Calculated properties

We ran DFT-PBE on EuBeSbH (space group P4/nmm) and found that its mean atomic volume is 18.0 Å³/atom.
We ran r2SCAN+rVV10 on LiTl2RhCl6 (space group P-3m1, No. 164) and found that its mean atomic volume is 23.7 Å³/atom.
When CsKIBr (space group P3m1) is calculated with DFT-PBE, the mean atomic volume is 61.9 Å³/atom.
We ran vdW-DF3-opt2 on RaPtO<sub>3</sub> (space group P6<sub>3</sub>mc) and found that its mean atomic volume is 16.2 Å³/atom.